polar Pca2₁ phase of Hf0.5Zr0.5O2 with 12.5 cat.% Ti, (111) layer strained biaxially by 0%, random alloy modelled by a single Hf14Zr14Ti4O64 SQS, no domain walls, long axis as 1 and polarization direction as 3, fluorite taken as the nonpolar reference
functional: r²SCAN+rVV10
remark: not checked against measurements
piezoelectric constant d33,f of a clamped film (along its normal): -3.86 pm/V

tantalum nitride (TaN) (P-6m2), randomly distributed substitutional O on N sites, 12% of N sites, equivalent to 5.9 per 100 total lattice sites
functional: GGA-PBEsol
typical distance from O to the nearest O: 2.91 Å
typical distance from O to the nearest N: 2.88 Å
typical distance from O to the nearest Ta: 2.23 Å
typical distance from N to the nearest N: 2.88 Å
typical distance from N to the nearest Ta: 2.20 Å
typical distance from Ta to the nearest Ta: 2.87 Å

O-deficient orthorhombic Pca2_1 Hf0.25Zr0.75O2 with uncompensated vacancies on 4.69% of the O sites, fully relaxed, one Zr24Hf8O61 SQS, uniform shift-across (SA) switching path through Pbcm, O passing through the cation planes
functional: GGA-PBEsol
remark: the same calculation in r2SCAN+rVV10 missed its lab check; real films switch at far lower fields
intrinsic coercive field from the path's steepest slope (forward): 12.9 MV/cm
intrinsic coercive field from the path's steepest slope (backward): 12.7 MV/cm

gas-phase negative ion formation via e⁻ + CoI(CO)2 → Co(CO)2 + I⁻
functional: r²SCAN-D4//ωB97X-D3(BJ)
remark: not checked against measurements; the double hybrid and the other functionals disagree
thermochemical threshold energy at 0 K: -0.26 eV

reaction chd* → cyclo[CH2CHCHCHCHCH]* + H* on Ru/Si-terminated CsCl-type RuSi(110), chd: 1,3-cyclohexadiene
functional: harmonic transition-state theory on RPBE//rev-vdW-DF2
log10 of the forward rate constant in s⁻¹ (200 °C): 4.8
log10 of the forward rate constant in s⁻¹ (300 °C): 6.3
log10 of the forward rate constant in s⁻¹ (400 °C): 7.3
log10 of the backward rate constant in s⁻¹ (300 °C, per site at unit coverages): 8.2
log10 of the reaction probability per collision from the gas (300 °C): -12.1

the aqueous reaction H3PO4 + As(OH)2(OAs(OH)2) → P(O)(OH)2(OAs(OH)2) + As(OH)3, undissociated molecules at 1 mol/L in pure water, no explicit solvent
functional: PBE0-D3(BJ)/SMD//B3LYP-D4
remark: checked against only a few measurements
Gibbs energy of reaction at 25 °C: -14.0 kJ/mol

the reaction SiN(CH3)2* + H* → HN(CH3)2* + Si* on Si-terminated TiSi(210) (axes b < c < a)
functional: harmonic transition-state theory on RPBE//rev-vdW-DF2
remark: the saddle is only one stage's, and another may be higher; DFT didn't follow the whole path
log10 of the forward rate constant in s⁻¹ (200 °C, per site at unit coverages): 1.6
log10 of the forward rate constant in s⁻¹ (300 °C, per site at unit coverages): 3.7
log10 of the forward rate constant in s⁻¹ (400 °C, per site at unit coverages): 5.2
log10 of the backward rate constant in s⁻¹ (300 °C, per site at unit coverages): 1.5

Ag_Si in TiSi2(111) (C54 phase, Si termination, depth 4.4 Å), lattice constants ordered a < b < c
functional: RPBE on rescaled rev-vdW-DF2 geometries
remark: the same calculation in rev-vdW-DF2 missed its lab check on pure metals; the clean surface is partly reconstructed
substitution energy (Ag taken from solid Ag, Si returned to solid Si): 1.94 eV

isolated Ca⁰–Ni⁰ atom pair, lowest electronic state found, relative to the separated-atom limit
functional: scalar-relativistic MP2
remark: not checked against measurements; far from CCSD(T), as second order isn't enough
interaction energy (2 Å apart): -3.160 eV

clean Si(001)-(2×1) surface, reaction SiH4(g) → SiH3* + H* (dissociative adsorption) at the two atoms of one dimer (bare Si and bare Si), 2.36 nm² simulation cell
functional: r²SCAN+rVV10
remark: this method missed its lab check on barriers
activation barrier (from the adsorbed state): 0.23 eV
transition-state energy (relative to the separated reactants): -0.18 eV
reverse barrier: 2.04 eV

underdense amorphous InGaZnO4 of density 5.53 g/cm³, Zn atom (bonded to 4 O; 3.59 Å from the defect) at an O vacancy (charge 0; the missing O was bonded to 2 In and 2 Zn; nearest metals In at 1.6 Å, In at 1.9 Å, Zn at 2.4 Å, Zn at 3.1 Å and Ga at 3.6 Å)
functional: LAK on r²SCAN geometries
remark: such values missed their lab check; a learned potential made the glass
quadrupole coupling C_Q of ⁶⁷Zn: 37.5 MHz

gas-phase dissociative ionization e⁻ + HfCp2H → HfCpH⁺ + Cp + 2 e⁻
functional: B2GP-PLYP-D3(BJ)//ωB97X-D3(BJ)
remark: not checked against measurements
thermochemical threshold energy at 0 K: 11.22 eV